Simulation summary

At the PBEsol ΔSCF on r²SCAN+rVV10 geometries level, a surface Ru atom (bonded to 9 Ru, and to 2 C and Ru of the adsorbate; 0.2 Å above the adsorbate-free surface's top heavy atom) beside reacted RuCp2 (split into C10H9Ru (on Ru) and H (on Ru)) on bare Ru(0001) (coverage 0.99 per nm²) (remark: its lab check passed, but had no case like this; other products may be lower) shows a Ru 3d5/2 core-level binding energy relative to E_F (calibrated against one experimental peak) of 279.95 eV and a XPS chemical shift of Ru 3d5/2 from the substrate component of -0.05 eV.